When the (10-10) surface of hexagonal InGaO3 in P63/mmc (5.8 Å film) is calculated with HSE06@PBE, the EA is 4.74 eV.
We ran HSE06+D3(BJ) on a freestanding sheet of trigonal GeSSe in P3m1, no. 156 (layer count 1) (remark: doubtful) and found that its EA is 5.32 eV.
We ran PBE+D3(BJ) on a freestanding sheet of trigonal Ga₂SeS in P3m1, no. 156 (thickness of 3 layers) (remark: doubtful) and found that its EA is 3.75 eV.
We ran GGA-PBEsol on the (010) surface of Sc2GeHfO7 in Cm (8.8 Å film) and found that its EA is 2.86 eV.
When a freestanding sheet of orthorhombic SnO in Pmn2₁, no. 31 (layer count 1) is calculated with PBE+D3(BJ), the EA is 2.83 eV. As measured, SnO (P4/nmm) has an electron affinity of 3.8 eV (printed film about 4 nm thick, UPS).
We ran PW91 on the (001) surface of hübnerite (MnWO₄) (7.5 Å thick layer) and found that its EA is 4.53 eV.
We ran GGA-PBE on monoclinic MgGeO₃(100) surface in C2/m, no. 12 (12.4 Å thick layer) and found that its EA is 4.91 eV.
We ran GGA-PBEsol on norsethite BaMgC₂O₆(11-20) surface in R-3m, no. 166 (7.5 Å thick layer) and found that its EA is 2.64 eV.
When a (110)-oriented film of SiO₂ (thickness ≈ 12 Å, Se substituted for the outermost O) is calculated with GGA-PBE, the EA is 3.88 eV.
We ran GGA-PBEsol on orthorhombic HfSnS₄(110) surface in Imma, no. 74 (5.1 Å thick layer) and found that its EA is 4.91 eV.
When t-ZrO₂(100) surface (5.4 Å thick layer) is calculated with r2SCAN+rVV10, the EA is 2.09 eV. Measurements on ZrO2 (phase not stated) find an electron affinity of 2.07 eV.
We ran LDA on a freestanding sheet of rhombohedral CdCl₂ in R-3m, no. 166 (thickness of 2 layers) and found that its EA is 4.27 eV.